DFT results

With HSE06+SOC, we obtain for holes in La11O24Y5 [C2, #5] a maximum S²σ/τ at room temperature of 3.6 ×10¹⁰ W/(m K² s), a maximum S²σ/τ at 600 K of 5.7 ×10¹⁰ W/(m K² s) and a maximum S²σ/τ at 900 K of 6.9 ×10¹⁰ W/(m K² s).
Calculations on conduction electrons in F6K2Ti [P-3m1, #164] with HSE06+SOC (remark: The electrons are so heavy that they may hop rather than move in bands, which the calculation assumes) yield a maximum S²σ/τ at room temperature of 6.9 ×10¹⁰ W/(m K² s), a maximum S²σ/τ at 600 K of 4.9 ×10¹⁰ W/(m K² s) and a maximum S²σ/τ at 900 K of 3.6 ×10¹⁰ W/(m K² s).
Calculations on conduction electrons in C6H8BKN4 [Cmc2_1, #36] with HSE06+SOC yield a maximum S²σ/τ at room temperature of 6.0 ×10¹⁰ W/(m K² s), a maximum S²σ/τ at 600 K of 13 ×10¹⁰ W/(m K² s) and a maximum S²σ/τ at 900 K of 17 ×10¹⁰ W/(m K² s).
With r²SCAN+SOC, we obtain for holes in ordered HgSn0.5Si0.5As2 [I-4, #82] (remark: The undoped crystal's own electrons and holes change the coefficient by 10 μV/K or more up to 10¹⁹ per cm³ at 300 K, up to 10²⁰ at 600 K and up to 10²⁰ at 900 K, and the second set's often at heavier doping and lower temperature too. Those values, of which some even have their sign reversed, hang on the gap, and on giving electrons and holes the same relaxation time. r2SCAN usually makes a gap too narrow) a maximum S²σ/τ at room temperature of 8.8 ×10¹⁰ W/(m K² s), a maximum S²σ/τ at 600 K of 31 ×10¹⁰ W/(m K² s) and a maximum S²σ/τ at 900 K of 53 ×10¹⁰ W/(m K² s).
With r²SCAN+SOC, we obtain for holes in CaCuFTe [P4/nmm, #129] a maximum S²σ/τ at room temperature of 11 ×10¹⁰ W/(m K² s), a maximum S²σ/τ at 600 K of 31 ×10¹⁰ W/(m K² s) and a maximum S²σ/τ at 900 K of 50 ×10¹⁰ W/(m K² s).
Calculations on conduction electrons in ordered ZnTe0.5S0.5 [P-4m2, #115] with r²SCAN+SOC yield a maximum S²σ/τ at room temperature of 1.6 ×10¹⁰ W/(m K² s), a maximum S²σ/τ at 600 K of 4.4 ×10¹⁰ W/(m K² s) and a maximum S²σ/τ at 900 K of 10 ×10¹⁰ W/(m K² s).
Calculations on electrons in GaPO3S [P1] with r²SCAN+SOC yield a maximum S²σ/τ at room temperature of 2.9 ×10¹⁰ W/(m K² s), a maximum S²σ/τ at 600 K of 8.0 ×10¹⁰ W/(m K² s) and a maximum S²σ/τ at 900 K of 14 ×10¹⁰ W/(m K² s).
With HSE06+SOC, we obtain for conduction electrons in cubic double perovskite MgO6Sr2Te a maximum S²σ/τ at room temperature of 2.5 ×10¹⁰ W/(m K² s), a maximum S²σ/τ at 600 K of 7.0 ×10¹⁰ W/(m K² s) and a maximum S²σ/τ at 900 K of 13 ×10¹⁰ W/(m K² s).
With r²SCAN+SOC, we obtain for holes in AgGaSeTe [I2_12_12_1, #24] (remark: The undoped crystal's own electrons and holes change the coefficient by 10 μV/K or more up to 10¹⁸ per cm³ at 900 K, and the second set's often at heavier doping and lower temperature too. Those values hang on the gap, and on giving electrons and holes the same relaxation time. r2SCAN usually makes a gap too narrow. HSE06 gives these bands a gap of 1.18 eV) a maximum S²σ/τ at room temperature of 6.3 ×10¹⁰ W/(m K² s), a maximum S²σ/τ at 600 K of 20 ×10¹⁰ W/(m K² s) and a maximum S²σ/τ at 900 K of 32 ×10¹⁰ W/(m K² s).
With HSE06+SOC, we obtain for conduction electrons in AsCdSbSn [Cc, #9] a maximum S²σ/τ at room temperature of 0.49 ×10¹⁰ W/(m K² s), a maximum S²σ/τ at 600 K of 1.6 ×10¹⁰ W/(m K² s) and a maximum S²σ/τ at 900 K of 5.0 ×10¹⁰ W/(m K² s).
Calculations on conduction electrons in Ag2F7GaMg [Imma, #74] with r²SCAN+SOC yield a maximum S²σ/τ at room temperature of 3.1 ×10¹⁰ W/(m K² s), a maximum S²σ/τ at 600 K of 8.5 ×10¹⁰ W/(m K² s) and a maximum S²σ/τ at 900 K of 15 ×10¹⁰ W/(m K² s).
Calculations on holes in ordered Sr0.25Ca0.75O [Pm-3m, #221] with r²SCAN+SOC yield a maximum S²σ/τ at room temperature of 32 ×10¹⁰ W/(m K² s), a maximum S²σ/τ at 600 K of 80 ×10¹⁰ W/(m K² s) and a maximum S²σ/τ at 900 K of 110 ×10¹⁰ W/(m K² s).
With HSE06+SOC, we obtain for conduction electrons in CuO8P3 [C2/m, #12] a maximum S²σ/τ at room temperature of 6.3 ×10¹⁰ W/(m K² s), a maximum S²σ/τ at 600 K of 18 ×10¹⁰ W/(m K² s) and a maximum S²σ/τ at 900 K of 31 ×10¹⁰ W/(m K² s).
With HSE06+SOC, we obtain for holes in CaHfS3 [Pnma] a highest power factor normalised by the relaxation time at room temperature with a Seebeck coefficient of magnitude no less than 100 microvolts per K of 4.1 ×10¹⁰ W/(m K² s) and a highest power factor normalised by the relaxation time at 600 K with a Seebeck coefficient of magnitude no less than 100 microvolts per K of 20 ×10¹⁰ W/(m K² s).
Calculations on conduction electrons in ordered InSe0.5S0.5 [P3m1, #156] with r²SCAN+SOC (remark: The undoped crystal's own electrons and holes change the coefficient by 10 μV/K or more up to 10¹⁸ per cm³ at 900 K, and the second set's often at heavier doping and lower temperature too. Those values hang on the gap, and on giving electrons and holes the same relaxation time. r2SCAN usually makes a gap too narrow. HSE06 gives these bands a gap of 1.04 eV) yield a highest power factor normalised by the relaxation time at room temperature with a Seebeck coefficient of magnitude no less than 100 microvolts per K of 1.9 ×10¹⁰ W/(m K² s) and a highest power factor normalised by the relaxation time at 600 K with a Seebeck coefficient of magnitude no less than 100 microvolts per K of 21 ×10¹⁰ W/(m K² s).
With HSE06+SOC, we obtain for holes in AsRhSb [P2_1/c, #14] a maximum S²σ/τ at room temperature of 27 ×10¹⁰ W/(m K² s), a maximum S²σ/τ at 600 K of 71 ×10¹⁰ W/(m K² s) and a maximum S²σ/τ at 900 K of 100 ×10¹⁰ W/(m K² s).